Computed values

reduced-density amorphous InGaZnO4 (ρ = 5.24 g cm⁻³), O atom (neighbours Ga at 1.80 Å (which has 3 O), Zn at 1.94 Å (4 O), Zn at 1.95 Å (4 O); 2.91 Å from the defect) at an O vacancy holding one H (charge +1; as H on metal; the missing O was bonded to 2 Ga and 1 Zn; nearest metals Ga at 1.7 Å, Ga at 1.8 Å, Zn at 3.4 Å, Ga at 3.9 Å and In at 3.9 Å) by DFT (r2SCAN) (remark: not checked against measurements; a learned potential made the glass; without the cell's charged background, about 0.2 eV higher per unit of positive charge; with the core hole its sign may differ) → ΔE_B(O 1s, initial state) with respect to the pristine-film O average -0.53 eV, O 1s binding energy shift in the initial-state approximation, relative to the same atom without the defect 0.41 eV